First-principles data

formula  space group  system  method  formation energy from the elements [eV per atom]
Fe$_2$GeO$_5$  P2/m  -  hybrid DFT (HSE06)  -1.65
BaMgSn2Se6  P21/c  -  DFT (r2SCAN)  -1.04
TlGaO$_3$  P6$_3$/mmc  -  DFT (r2SCAN)  -1.41
Zn$_2$InCrS$_5$  P6$_3$/mmc  -  r2SCAN+rVV10  -0.82
VRhGa$_2$  Fm$\bar{3}$m  treated as non-magnetic  DFT (r2SCAN)  -0.23
ScAlZrSe$_5$  P$\bar{1}$  -  r2SCAN+rVV10  -1.44
NiBBi  Pnma  -  r2SCAN+rVV10  0.16
Tl$_4$O$_2$(CO$_2$)  P$\bar{3}$m1  -  DFT (r2SCAN)  -0.86
Rh$_3$SbTe$_5$  Pmn2$_1$  -  r2SCAN+rVV10  -0.47
Zr2Ti6CrMn6Fe9  R-3m  -  DFT (r2SCAN)  -0.16
NbGaSbO5  P2_1/c, monoclinic  -  r2SCAN+rVV10  -2.14
WNiRu  P2$_1$/m  -  DFT (r2SCAN)  0.02